- B2Ga2InN5 [P1, No. 1]: DFT (r2SCAN) effective mass of electrons 0.31 m_0
- wurtzite-derived magnesium germanium nitride: hybrid DFT (HSE06) average volume per atom 11.7 A^3/atom
- LaAgSeTe [R-3m], (11-20) surface, 4.7 Å film: hybrid DFT (HSE06) surface energy 0.34 J/m^2
- PtSSn [Pca21, No. 29], (100) facet, film 12.2 angstroms in thickness: HSE12 theoretical band gap Eg 0.65 eV
- Pt3Cu2Al3 [P4mm]: EAM (force field) (remark: doubtful: it relaxed to a cell whose proportions differ from the given one's by over 8%) average volume per atom 14.3 A^3/atom
- AlGa5Sn [P4/mmm, No. 123], Pb substituting for Sn, 1 out of 4: DFT (LDA) (remark: doubtful: it includes the strain energy of another functional's geometry) substitutional energy 0.08 eV
- AsMo2S2 [P21/m, No. 11], (110) facet, film 11.2 angstroms in thickness: vdW-DF2 (remark: doubtful: it includes the strain energy of another functional's geometry) surface energy 1.24 J/m^2
- AgF2H [R-3m, No. 166], (11-20) facet, film 9.2 angstroms in thickness: WC (remark: doubtful: it includes the strain energy of another functional's geometry) surface energy 0.18 J/m^2
- BiInMg [F-43m, No. 216]: DFT (r2SCAN) (remark: doubtful: the gap is so narrow that the bands may be crossed or inverted) theoretical band gap Eg 0.03 eV
- NbMoPt14 [P4/mmm], neutral Pt vacancy (site 3 of 5), 32-atom cell, from the pure elements: PET-OMAD-S (machine-learned potential) defect formation enthalpy ΔHf 1.96 eV
- Si6Sn [C2/m, No. 12], neutral Si-site vacancy (site 2 of 6), 42-atom simulation cell, Si-rich chemical potentials: DFT (r2SCAN) (remark: doubtful) defect formation enthalpy ΔHf 3.64 eV
- FeMn4Ni4Pt [P4mm, No. 99], (110) facet, film 6.1 angstroms in thickness: PET-OMat-S (machine-learned potential) surface energy 1.88 J/m^2
- Ir2MoTi3 [Cmmm, No. 65], (100) facet, film 8.7 angstroms in thickness: DFT (r2SCAN) mean nearest-neighbour distance 2.628 Å, slab thickness between the outermost nuclei 6.727 Å, min. internuclear distance 2.543 Å
- BiGdNi [F-43m, No. 216], neutral Ni self-interstitial, calculated in a cell of 24 atoms: DFT-PBEsol theoretical electronic gap between occupied and empty levels 0.000 eV
- BaF5ISn2 [Pmma, No. 51], O substituting for F (site 3 of 3), 1 out of 20: hybrid DFT (HSE06) (remark: doubtful) total spin magnetic moment of the cell 0.000 μB, maximum site-projected spin moment 0.000 μB
- Ge2TaZr2 [P4/mbm, No. 127], (100) facet, film 10.4 angstroms in thickness: r2SCAN+SOC E_vac − EF 3.79 eV
- Bi2LaSn [C2/m, No. 12]: PBEsol+SOC DOS within ~0.4 eV of EF 0.652 states/eV per atom
- Al3Ir2La [Cmcm, No. 63], (110) facet, film 18.5 angstroms in thickness: DFT-PBEsol DOS within ~0.2 eV of EF 0.511 states/eV per atom
- GaSi3Y3 [Imm2, No. 44]: DFT (r2SCAN) DOS within ~0.2 eV of EF 0.377 states/eV per atom
- AlPd2SbTi2 [I-42d, No. 122]: DFT-PBEsol theoretical largest Eg near the Fermi energy 0.607 eV, theoretical electronic gap between occupied and empty levels 0.607 eV
- CRhTa2 [R-3m, No. 166], vanadium substituting for Ta, 1 out of 14: HSE12 DOS within ~0.4 eV of EF 0.347 states/eV per atom
- Al4As3InP2 [Imm2, No. 44], (100) facet, film 6.0 angstroms in thickness: MACE-MPA-0+D3(BJ) (machine-learned potential) surface energy 0.89 J/m^2
- As3TaW [C2/m, No. 12], (100) facet, film 11.0 angstroms in thickness: HISS E_vac − EF 5.05 eV
- Hf4IrMn3 [Pmmm, No. 47]: DFT (LDA) magnetic moment per atom 0.09 μB per atom
- CaN2Ti [Pmmn, No. 59]: DFT-PBEsol theoretical band gap Eg 0.62 eV
- As4Ga6InP3 [R3m, No. 160]: DFT (r2SCAN) a 3.987 Å, lattice constant c 68.49 Å
- Pb4Pd7Sn4 [Pm, No. 6]: N12 (remark: doubtful: it includes the strain energy of another functional's geometry) mixing enthalpy with respect to P2/m Pd7Sn8 and P2/m Pd7Pb8 18.25 meV atom⁻¹
- AsSr2 [I4/mmm, No. 139], (100) facet, film 4.8 angstroms in thickness: hybrid DFT (HSE06) electron affinity χ 2.14 eV
- Ba2CoSi2O7 [C2/c], neutral Ba vacancy, 24-atom cell: PBEsol+DMFT long-time d-shell moment in the paramagnet (maximum over sites) 3.741 μB, largest equal-time local magnetic moment of any d shell 3.771 μB
- AlB5N6 [C2, No. 5], (100) facet, film 4.0 angstroms in thickness: hybrid DFT (HSE06) theoretical band gap Eg 1.48 eV
- N4SiSnZn2 [I-4, No. 82], Bi substituting for Sn, 1 out of 5: DFT (LDA) total spin magnetic moment of the cell 0.926 μB, maximum site-projected spin moment 0.186 μB
- NTa3Zn2 [P4132, No. 213], (001) facet, film 6.9 angstroms in thickness: hybrid DFT (HSE06) (remark: doubtful: the run may have ended in a false, metastable or unconverged electronic or spin state) E_vac − EF 4.06 eV